Computed values

At the r2SCAN+rVV10 level, a single molybdenum adatom on W(110) whose surface layer is a quarter Cr (remark: not checked against measurements; the slab's magnetism may be an artefact; the added element's arrangement is assumed) shows a minimum activation energy for surface diffusion by hopping of 1.180 eV.
According to a collision-limit estimate on ωB97M(2)//PBE0-D3(BJ), the gas-phase reaction CdEt2 → CdEt + Et (remark: not checked against measurements) has an upper limit of log10 k∞ (k∞ in s⁻¹) at 200 °C of -6.3, an upper limit of log10 k∞ (k∞ in s⁻¹) at 300 °C of -1.8 and an upper limit of log10 k∞ (k∞ in s⁻¹) at 400 °C of 1.4.
According to r2SCAN+rVV10, tetragonal (P42/nmc) Hf<sub>0.5</sub>Zr<sub>0.5</sub>O<sub>2</sub> co-doped with 12.5 at.% Sc and 12.5 at.% Ta (cation basis) (stress-free, one quasi-random Hf12Zr12Sc4Ta4O64 cell) (remark: not checked against measurements) has a ⟨ε<sub>∞</sub>⟩ of 4.96.
At the optB88-vdW//rev-vdW-DF2 level, the elementary step TiI₄* + AlH₃* → AlH₃I* + TiI₃* on Al-terminated Al₃Ti(110) (remark: the same calculation in rev-vdW-DF2 missed its lab check; no saddle was found on the path) shows a top of the proposed energy profile, referenced to the individually adsorbed reactants of 0.54 eV.
At the dielectric-dependent range-separated hybrid r2SCAN level, substitutional defect Zn_Mo in an unsupported 2H-MoS<sub>2</sub> sheet one monolayer thick (remark: such values missed their lab check) shows a charge-state transition level (+/0) referenced to the VBM of 0.55 eV, a charge-state transition level (+/0) under the CBM of 2.20 eV, a (+1/0) transition level referenced to vacuum of -6.11 eV, a charge-state transition level (0/-) referenced to the VBM of 1.44 eV, a charge-state transition level (0/-) under the CBM of 1.31 eV and a (0/-1) transition level referenced to vacuum of -5.22 eV.
At the HSE06 on r2SCAN geometries level, an O atom (bonded to 3 In and 1 Zn at 1.95 to 2.21 Å) in InGaZnO<sub>4</sub> (amorphous, quench rate = 3 K/ps) (defect-free, quenched sample 5) (remark: such values missed their lab check; a learned potential made the glass) shows a ¹⁷O NMR quadrupolar coupling parameter C_Q of -1.87 MHz.
According to r2SCAN on HSE06 geometries, a complex of a Si interstitial and a substitutional Sb atom in Si (charge 0, spin 1/2, about Cs symmetry, nucleus: Si with 4 Si at 2.30 to 2.36 Å, 3.69 Å from the atom with the most spin, mean of 2 alike) has a local spin population from Voronoi analysis of 0.020 electrons.
At the RPBE ΔSCF on r2SCAN+rVV10 geometries level, a C atom (bonded to 2 H, C and S) of intact adsorbed BuSH on O-precovered Ru(0001) (0.25 ML, hcp sites, 2×2) (coverage 0.99 per nm²) (remark: not checked against measurements) shows a core-level C 1s binding-energy shift (relative to C bonded to 2 H, C and S in gaseous BuSH, after adding the adsorbate-free surface's work function) of -1.30 eV.
According to r2SCAN ΔSCF on r2SCAN+rVV10 geometries, an N atom (in C2H11AlHfN3; bonded to H, Al and Hf; donating an H bond to N) of the adsorbed product of the step Hf-N-H* + AlMe3 → Hf-N-AlMe2* + CH4 (earlier: HfCl4 binds at N-H and loses Cl as HCl, then NH3 replaces the grafted group's Cl with NH2, releasing HCl (three times)) on β-Si<sub>3</sub>N<sub>4</sub>(0001) surface with 6.0 NH<sub>2</sub> and 6.0 NH groups per nm² (coverage 0.67 per nm²) (remark: not checked against measurements; the product may have lower forms) has a shift in N 1s core ionisation energy relative to nitrogen attached to 3 H in NH<sub>3</sub> gas of -6.16 eV, a N 1s initial-state shift vs. N bound to 3 H in NH<sub>3</sub>(g) of -2.76 eV and a final-state term of ΔBE(N 1s) vs. gas-phase NH<sub>3</sub> (reference N bonded to 3 H) of -3.40 eV.
According to r2SCAN+rVV10, a C atom (in C5O5W; bonded to O and W; one of 2 alike) of the adsorbed product of the step W(CO)5* → W(CO)4* + CO* (earlier: W(CO)6 dissociates at its bond to CO) on bare Rh(111) (coverage 1.01 per nm²) (remark: the product may have lower forms) has a C–O bond length of 1.15 angstrom, a C–W bond length of 2.04 angstrom and a height above the topmost non-hydrogen atom of the adsorbate-free surface of 2.9 angstrom.
At the DFT-r2SCAN level, oxygen vacancy with incorporated chlorine near the interface between amorphous HfO<sub>2</sub> and the amorphous InGaZn<sub>4</sub>O<sub>7</sub> beneath it (0.2 Å into the amorphous HfO2 from interface 1) (remark: one site in one model; the defect moves or rebonds away from this site; a lower structure may be missing; not checked against measurements) shows an E<sub>b</sub>(Cl) at E<sub>F</sub> = E<sub>V</sub> of a-InGaZn<sub>4</sub>O<sub>7</sub> (vs. free Cl atom, E<sub>b</sub> > 0 means bound) of 0.05 eV, a dissociation energy for release of a free Cl atom, E<sub>F</sub> at midgap of a-InGaZn<sub>4</sub>O<sub>7</sub> of 0.71 eV and a binding energy of Cl relative to a free Cl atom (positive if bound), Fermi level at the CBM of amorphous InGaZn<sub>4</sub>O<sub>7</sub> of 1.37 eV.
At the DFT-r2SCAN level, wurtzite-type AlN with boron substituted on 16.7% of the cation sites ((0001) film at -1% biaxial strain, one quasi-random Al40B8N48 cell, uniform polarization reversal through the layered hexagonal structure) shows a switched charge density along c divided by two (P<sub>s</sub>) of 147.4 μC/cm2.
According to ωB97X-D3(BJ), gaseous Ni(CO)3(PH3) (name: tricarbonyl(phosphine)nickel) has a vibrational zero-point energy of 1.408 eV.
According to rev-vdW-DF2 on r2SCAN+rVV10 geometries, the reaction B-N + NH3 → B-NH2 + H-N of one molecule with one B-N bond in amorphous sp² network of BN (lowest found in a search over such bonds) (remark: the same calculation in r2SCAN+rVV10 missed its lab check on reaction energies; the glass is a bond-switching model) has a reaction energy relative to the gas-phase molecule and the pristine glass (negative = exothermic) of -2.63 eV.
According to DFT-r2SCAN, a Zn atom (bonded to 4 O; 3.95 Å from the defect) at interstitial H (charge -1; as a hydroxyl; nearest metals Zn at 2.3 Å, Zn at 2.4 Å, In at 2.5 Å, In at 2.7 Å and In at 3.3 Å) in amorphous In-Ga-Zn oxide (In:Ga:Zn = 2:1:2) (remark: not checked against measurements; a learned potential made the glass; metals trap two of the electrons, and in HSE06 such forms are almost never as stable as charge +1; includes a lasting rearrangement of the glass; without the cell's charged background, about 0.2 eV higher per unit of positive charge; with the core hole its sign may differ) has a Zn 1s binding energy shift in the initial-state approximation, relative to the Zn mean in the pristine film of -0.17 eV and a defect-induced initial-state shift in the Zn 1s binding energy of the same atom of -0.01 eV.
According to transition-state theory on optB88-vdW//r2SCAN+rVV10, Mo(CO)6 adsorbed on a full inhibitor layer of benzotriazole (bound by benzotriazole + OH* → C6H4N3* + H2O; 2.1 per nm²) on amorphous SiO<sub>2</sub> with 4.1 OH/nm² (1.45 nm² cell, gas at 10 Pa) (remark: not checked against measurements; one patch of a glass that a learned potential made; the slab has a lower form; with estimated vibrations) has a log10(equilibrium coverage) of the molecularly adsorbed species at 250 °C, as a fraction of sites and with reactions neglected of -4.4.
At the r2SCAN+rVV10 level, a free-standing (100) film of 6 cation layers cut from monoclinic (P21/c) ZrO2 (with 1 H2O taken up on each face per 28 Å² cell) (remark: not checked against measurements) shows a σ<sub>surf</sub> along the 5.23 Å cell vector (tension-positive convention) of 1.01 N/m, a surface stress ⊥ 5.23 Å cell edge (+ tensile, − compressive) of -0.07 N/m and an absolute shear surface stress along the 5.23 Å lattice vector of 0.01 N/m.
At the ωB97M-V//ωB97X-D3(BJ) level, the H⁻ + BCl dissociation channel of isolated BHCl⁻ (remark: not checked against measurements) shows a dissociation energy D_0 of 2.57 eV.
According to B2GP-PLYP-D3(BJ)//ωB97X-D3(BJ), the gas-phase dissociation PtO(OH) → Pt(OH) + O (remark: not checked against measurements; spin-contaminated) has a bond dissociation energy at 0 K of 4.26 eV.
At the LAK on r2SCAN geometries level, an O atom (bonded to 4 Zn; 3.85 Å from the defect) at interstitial H (charge +1; as a hydroxyl; nearest metals Ga at 2.3 Å, Zn at 2.5 Å, In at 2.6 Å, In at 2.9 Å and Ga at 2.9 Å) in amorphous In-Ga-Zn-O (In:Ga:Zn = 1:3:6) (remark: such values missed their lab check; a learned potential made the glass) shows a ¹⁷O NMR quadrupolar coupling parameter C_Q of -1.39 MHz.
At the DFT-r2SCAN level, Ni on Au's site at the top of the slip by 1/6[11-2] on (111) in Au (Fm-3m) shows a magnetic moment of the nickel atom on the lattice site closest to the fault of 0.39 μB and a magnetic moment of the nickel atom at a site remote from the fault plane of 0.35 μB.
According to r2SCAN-D4/SMD//B3LYP-D4, the aqueous oxidation of the Ge-Si bond of GeH-Si at a corner of a ten-atom cage cut from silicon and capped with H, as on a (111) face, with Si elsewhere (a cluster model of SiGe) by peracetic acid (3 further explicit waters, etchant at 1 mol/L, an alternative to the lowest path found, one-step oxidation) (remark: this method missed its lab check; ωB97M-V's barriers for Ge and SiGe are far above those from measured etch rates) has a Gibbs free energy barrier at 25 °C (largest rise from the reactants or any preceding minimum) of 73.5 kJ/mol.
According to LAK + Landauer transport, interstitial C at the 52.2° Σ75 asymmetric GB in bcc Mo with (3 -4 0)/(2 -11 10) planes (site ranked 3 of 140 from the most stable by a learned potential, 0.67 solute atoms per nm²) (remark: the same calculation in r2SCAN missed its lab check on pure metals' clean boundaries) has a ΔRA relative to the clean boundary of 0.023 fΩ m², a RA product of 1.02 fΩ m², a 1 − T̄ for electrons incident from the (3 -4 0) grain (T̄ = mean transmission probability) of 54.1 %, a 1 − T̄ for electrons incident from the (2 -11 10) grain (T̄ = mean transmission probability) of 53.4 % and a Landauer G/A of 0.5257 ×10¹⁵ S/m².
At the PBE0-D3(BJ)/SMD//B3LYP-D4 level, the aqueous cleavage of the Ge-Si bond of GeHF2-SiH3 (a cluster model of SiGe) by OH⁻ (3 further explicit waters, etchant at 1 mol/L, associative path) (remark: this method missed its lab check; no saddle was found, so a constrained structure stands in for it) shows a Gibbs energy of the Ge–Si cleavage transition state (TS2) at 25 °C measured from the reactants at infinite separation of 83.7 kJ/mol.
According to DFT-PBEsol, wurtzite-type Al<sub>0.67</sub>Sc<sub>0.33</sub>N with lanthanum substituted on 16.7% of the cation sites ((0001) film at +3% biaxial strain, one quasi-random Al24Sc16La8N48 cell, lowest unconstrained path found for polarization reversal in 48 formula units) (remark: not checked against measurements) has a ferroelectric switching barrier of 21.6 meV per formula unit.
At the rev-vdW-DF2 level, an ordered monolayer of the thiol C8H18S (R-SH → RS* + ½ H2, R = octyl) on bare Ir(111) (3.93 molecules per nm², 1 per cell) (remark: not checked against measurements; a thicker slab probably binds a little more strongly) shows an energy of reaction per attached molecule starting from the unfunctionalised substrate and the gas (negative if downhill) of -2.40 eV and a monolayer formation energy per unit area from the uncoated surface and the gas (negative if favourable) of -9.4 eV/nm².
According to harmonic transition-state theory on r2SCAN+rVV10//rev-vdW-DF2, the surface step CH<sub>3</sub>CC* + O* → CH<sub>2</sub>CC* + OH* on the (111) face of copper (remark: the same calculation in rev-vdW-DF2 missed its lab check on barriers) has a log₁₀(k<sub>1</sub>/s⁻¹), forward step, per site with θ = 1 for each adsorbed reactant, T = 200 °C of 7.2, a log₁₀(k<sub>1</sub>/s⁻¹), forward step, per site with θ = 1 for each adsorbed reactant, T = 300 °C of 8.0, a log₁₀(k<sub>1</sub>/s⁻¹), forward step, per site with θ = 1 for each adsorbed reactant, T = 400 °C of 8.6 and a log10 k<sub>b</sub> (s⁻¹ per site, unit coverages) at 300 °C of 8.3.
According to r2SCAN+rVV10, Hf<sub>0.5</sub>Zr<sub>0.5</sub>O<sub>2</sub>:Al (Pca2₁, 6.25% cation-site substitution, 1.56% of O sites vacant for charge balance) ((111) film at +1% biaxial strain, one quasi-random Hf15Zr15Al2O63 cell, uniform polarization reversal through the tetragonal structure) (remark: not checked against measurements; the tetragonal structure is distorted) has a ferroelectric switching barrier of 47.6 meV per formula unit, an energy of the polarization-reversed state with respect to the starting state, for a fixed dopant arrangement of 38.6 meV per formula unit, a switched charge density along c divided by two (P<sub>s</sub>) of 40.8 μC/cm2 and an out-of-plane spontaneous polarisation of 23.5 μC/cm2.
According to DFT-r2SCAN, Sr3Ag2 (R-3) (r2SCAN structure) has an areal ballistic conductance for transport normal to the (0001) plane of 0.269 ×10¹⁵ S/m², an areal ballistic conductance for transport normal to the (10-10) plane of 0.222 ×10¹⁵ S/m², an areal ballistic conductance for transport normal to the (11-20) plane of 0.223 ×10¹⁵ S/m² and an areal ballistic conductance for transport normal to the (10-11) plane of 0.235 ×10¹⁵ S/m².
According to r2SCAN with HSE06 band edges, Au at an interstitial site in alpha-Al<sub>2</sub>O<sub>3</sub> (remark: a lower state may be missing; spin-orbit coupling matters here, and is left out; less sure for a partly filled d or f shell; the carriers may be the host's own; the host's gap may be too narrow; the guest may have taken a host atom's site) has a charge-state transition level (2+/+) referenced to the VBM of 3.10 eV, a charge-state transition level (2+/+) under the CBM of 5.01 eV, a charge-state transition level (+/-) referenced to the VBM of 5.67 eV and a charge-state transition level (+/-) under the CBM of 2.44 eV.
According to CCSD(T)//ωB97X-D3(BJ), the gas-phase dissociative ionization e⁻ + AuI → Au⁺ + I + 2 e⁻ (remark: not checked against measurements; includes a large, rough spin-orbit shift) has a thermodynamic threshold energy at 0 K of 11.47 eV.
At the rev-vdW-DF2 level, the reaction CHOH* → CH* + OH* on Al/Rh-terminated RhAl(110) (remark: not checked against measurements) shows a reaction energy E<sub>rxn</sub>, non-interacting separate adsorbates of -0.53 eV.